{"formula": "LaPd2Ga", "sg": "R-3m", "xc": "LDA", "average DOS within approximately ±0.2 eV of the Fermi level [states/eV per atom]": 0.544, "mean carrier speed at the Fermi energy [10⁵ m/s]": 5.318}
{"formula": "TiCr2", "sg": "Fd-3m", "xc": "optB86b-vdW", "average DOS within approximately ±0.2 eV of the Fermi level [states/eV per atom]": 0.563}
{"formula": "rhombohedral BaRh2In intermetallic", "sg": "R-3m", "xc": "PBEsol", "average DOS within approximately ±0.2 eV of the Fermi level [states/eV per atom]": 0.738, "mean carrier speed at the Fermi energy [10⁵ m/s]": 3.625, "Hill-averaged shear modulus G_H [GPa]": 27.67, "modulus of elasticity (Hill average) [GPa]": 73.13, "elastic stiffness coefficient c11 [GPa]": 175.0, "elastic stiffness coefficient c12 [GPa]": 85.24}
{"formula": "L12 ZrIr3", "sg": "Pm-3m", "case": "on the lattice of ZrPt3", "xc": "LDA", "average DOS within approximately ±0.2 eV of the Fermi level [states/eV per atom]": 0.735, "mean carrier speed at the Fermi energy [10⁵ m/s]": 4.980}
{"formula": "hexagonal PdIn intermetallic", "sg": "P63/mmc", "xc": "LDA", "average DOS within approximately ±0.2 eV of the Fermi level [states/eV per atom]": 0.359, "mean carrier speed at the Fermi energy [10⁵ m/s]": 8.768}
{"formula": "tetragonal EuTi2Ir2 intermetallic", "sg": "I4/mmm", "xc": "r2SCAN", "average DOS within approximately ±0.2 eV of the Fermi level [states/eV per atom]": 1.137, "spin polarization near the Fermi level [%]": 46.92, "Hill-averaged shear modulus G_H [GPa]": 33.56, "modulus of elasticity (Hill average) [GPa]": 93.01, "elastic stiffness coefficient c11 [GPa]": 164.6, "elastic stiffness coefficient c12 [GPa]": 128.1}
{"formula": "NiAs-type niobium(II) sulfide", "case": "+2% uniaxial strain along [1-100]", "xc": "LDA", "average DOS within approximately ±0.2 eV of the Fermi level [states/eV per atom]": 0.622, "mean carrier speed at the Fermi energy [10⁵ m/s]": 5.333, "energy difference ΔE with respect to the unstrained lattice [meV/atom]": 3.415, "uniaxial tensile stress (negative in compression) [GPa]": 3.726}
{"formula": "tetragonal PbSiGe6", "sg": "I-4", "case": "+1% biaxial strain in the (001) plane", "xc": "r²SCAN+SOC", "average DOS within approximately ±0.2 eV of the Fermi level [states/eV per atom]": 0.014, "energy difference ΔE with respect to the unstrained lattice [meV/atom]": 1.774, "average of the two in-plane principal stresses (tension taken as positive) [GPa]": 1.151}
{"formula": "tetragonal PdAuZn intermetallic", "sg": "I4mm", "case": "+2.25% biaxial strain in the (001) plane", "xc": "MS-PBEl", "average DOS within approximately ±0.2 eV of the Fermi level [states/eV per atom]": 0.314, "mean carrier speed at the Fermi energy [10⁵ m/s]": 8.299, "energy difference ΔE with respect to the unstrained lattice [meV/atom]": 2.501, "average of the two in-plane principal stresses (tension taken as positive) [GPa]": 0.443}
{"formula": "orthorhombic AgAuIn2 intermetallic", "sg": "Amm2", "xc": "r²SCAN+SOC", "average DOS within approximately ±0.2 eV of the Fermi level [states/eV per atom]": 0.291}
{"formula": "orthorhombic VMo intermetallic", "sg": "Imma", "xc": "optPBE-vdW", "average DOS within approximately ±0.2 eV of the Fermi level [states/eV per atom]": 0.733, "mean carrier speed at the Fermi energy [10⁵ m/s]": 5.027, "free-carrier plasma energy averaged over all directions [eV]": 6.691, "bulk resistivity × MFP, directional mean [10⁻¹⁶ Ω m²]": 6.947}
{"formula": "tetragonal calcium niobium oxide Ca2NbO4", "sg": "I4/mmm", "xc": "PBEsol", "average DOS within approximately ±0.2 eV of the Fermi level [states/eV per atom]": 0.385}
{"formula": "orthorhombic Hf3BN2", "sg": "Immm", "case": "-0.75% biaxial strain in the (001) plane", "xc": "r²SCAN+rVV10", "average DOS within approximately ±0.2 eV of the Fermi level [states/eV per atom]": 0.209, "energy difference ΔE with respect to the unstrained lattice [meV/atom]": 2.385, "average of the two in-plane principal stresses (tension taken as positive) [GPa]": -4.231}
{"formula": "tetragonal tantalum tungsten nitride TaW2N3", "sg": "P4/mmm", "xc": "PBEsol", "average DOS within approximately ±0.2 eV of the Fermi level [states/eV per atom]": 0.234, "Hill-averaged shear modulus G_H [GPa]": 215.3, "modulus of elasticity (Hill average) [GPa]": 535.6, "elastic stiffness coefficient c11 [GPa]": 768.0, "elastic stiffness coefficient c12 [GPa]": 118.6, "elastic stiffness coefficient c13 [GPa]": 147.9}
{"formula": "Mn2P", "sg": "P4/nmm", "xc": "PBEsol", "remark": "not the ground state", "average DOS within approximately ±0.2 eV of the Fermi level [states/eV per atom]": 0.952, "spin polarization near the Fermi level [%]": 18.09, "Hill-averaged shear modulus G_H [GPa]": 85.02, "modulus of elasticity (Hill average) [GPa]": 220.1, "elastic stiffness coefficient c11 [GPa]": 245.5, "elastic stiffness coefficient c12 [GPa]": 187.6}
{"formula": "orthorhombic Hf2SiN", "sg": "Immm", "xc": "LDA", "average DOS within approximately ±0.2 eV of the Fermi level [states/eV per atom]": 0.484, "mean carrier speed at the Fermi energy [10⁵ m/s]": 4.120}
{"formula": "VCoGe", "sg": "P63/mmc", "case": "-0.8% biaxial strain in the (0001) plane", "xc": "rSCAN", "remark": "doubtful: the average over energy may be far from the value at the Fermi level itself, and can even change the other way", "average DOS within approximately ±0.2 eV of the Fermi level [states/eV per atom]": 0.981}
{"formula": "tetragonal HfWGe2Si2", "sg": "P4mm", "case": "on the lattice of NbWGe2Si2", "xc": "PBEsol", "average DOS within approximately ±0.2 eV of the Fermi level [states/eV per atom]": 0.289, "free-carrier plasma energy averaged over all directions [eV]": 4.798, "basal-plane Drude plasma energy ħω_p [eV]": 5.212, "Drude ħω_p (c-axis component) [eV]": 3.840, "bulk resistivity × MFP, directional mean [10⁻¹⁶ Ω m²]": 15.22, "in-plane ρλ product [10⁻¹⁶ Ω m²]": 13.25}
{"formula": "tetragonal cadmium calcium telluride CdCaTe2", "sg": "P4/mmm", "xc": "vdW-DF3-opt1", "average DOS within approximately ±0.2 eV of the Fermi level [states/eV per atom]": 0.303, "mean carrier speed at the Fermi energy [10⁵ m/s]": 3.726, "Hill-averaged shear modulus G_H [GPa]": 21.75, "modulus of elasticity (Hill average) [GPa]": 56.41, "elastic stiffness coefficient c11 [GPa]": 75.64, "elastic stiffness coefficient c12 [GPa]": 39.61}
{"formula": "tetragonal YCu2GeAs", "sg": "I4mm", "case": "on the lattice of YRu2GeAs", "xc": "SG4", "remark": "doubtful", "average DOS within approximately ±0.2 eV of the Fermi level [states/eV per atom]": 0.436}
{"formula": "tetragonal calcium gold copper silicide CaAuCuSi2", "sg": "I-4m2", "case": "on the lattice of CaNiCuSi2", "xc": "LDA", "average DOS within approximately ±0.2 eV of the Fermi level [states/eV per atom]": 0.259}
{"formula": "L12 AgCu3", "case": "on the lattice of PdCu3", "xc": "HSE06", "average DOS within approximately ±0.2 eV of the Fermi level [states/eV per atom]": 0.287}
{"formula": "cubic LaPt4Pd intermetallic", "sg": "F-43m", "xc": "LDA", "average DOS within approximately ±0.2 eV of the Fermi level [states/eV per atom]": 0.542}
{"formula": "hexagonal copper mercury arsenide CuHgAs", "sg": "P63mc", "xc": "LDA", "average DOS within approximately ±0.2 eV of the Fermi level [states/eV per atom]": 0.310}
{"formula": "IrAg2CuAl4", "sg": "P3m1", "xc": "HSE06", "average DOS within approximately ±0.2 eV of the Fermi level [states/eV per atom]": 0.190}
{"formula": "tetragonal copper silicide Cu4Si", "sg": "I4/m", "case": "+2.25% uniaxial strain along [001]", "xc": "r²SCAN+rVV10", "average DOS within approximately ±0.2 eV of the Fermi level [states/eV per atom]": 0.253, "energy difference ΔE with respect to the unstrained lattice [meV/atom]": 2.125, "uniaxial tensile stress (negative in compression) [GPa]": 2.915}
{"formula": "B2 TiRu", "sg": "Pm-3m", "case": "+6.75% shear strain between [001] and [110]", "xc": "PBEsol", "average DOS within approximately ±0.2 eV of the Fermi level [states/eV per atom]": 0.255, "mean carrier speed at the Fermi energy [10⁵ m/s]": 7.277, "energy difference ΔE with respect to the unstrained lattice [meV/atom]": 18.32, "shear stress τ [GPa]": 6.252}
{"formula": "tetragonal TaZnGaMg intermetallic", "sg": "I-4m2", "case": "on the lattice of TaZnGaAl", "xc": "r2SCAN", "average DOS within approximately ±0.2 eV of the Fermi level [states/eV per atom]": 0.670, "mean carrier speed at the Fermi energy [10⁵ m/s]": 3.894, "free-carrier plasma energy averaged over all directions [eV]": 4.595, "basal-plane Drude plasma energy ħω_p [eV]": 4.255, "Drude ħω_p (c-axis component) [eV]": 5.209, "bulk resistivity × MFP, directional mean [10⁻¹⁶ Ω m²]": 11.10}
{"formula": "tetragonal MgTiCu4In2 intermetallic", "sg": "P4/mmm", "xc": "HSE06", "average DOS within approximately ±0.2 eV of the Fermi level [states/eV per atom]": 0.322}
{"formula": "cubic indium monophosphide (InP)", "sg": "Fm-3m", "case": "on the lattice of ScP", "xc": "PBEsol", "average DOS within approximately ±0.2 eV of the Fermi level [states/eV per atom]": 0.449, "mean carrier speed at the Fermi energy [10⁵ m/s]": 8.198}
{"formula": "VAu2", "sg": "Immm", "xc": "LDA", "remark": "not the ground state", "average DOS within approximately ±0.2 eV of the Fermi level [states/eV per atom]": 1.164, "mean carrier speed at the Fermi energy [10⁵ m/s]": 2.013, "spin polarization near the Fermi level [%]": 62.33, "largest local magnetic moment (spin contribution) [Bohr magnetons]": 1.232}
{"formula": "rhombohedral AgAl4 intermetallic", "sg": "R-3m", "case": "-1% uniaxial strain along [11-20]", "xc": "HSEsol", "average DOS within approximately ±0.2 eV of the Fermi level [states/eV per atom]": 0.251, "energy difference ΔE with respect to the unstrained lattice [meV/atom]": 0.962, "uniaxial tensile stress (negative in compression) [GPa]": -1.591}